Ta on the W site at the (103)[010] symmetric tilt grain boundary in C11b WSi2, substituting for W on the boundary plane, one solute atom per 1.00 nm² | r2SCAN (remark: not checked against measurements) | E_seg vs. substitutional solute in bulk WSi2 (E_seg < 0: segregation favored) -0.01 eV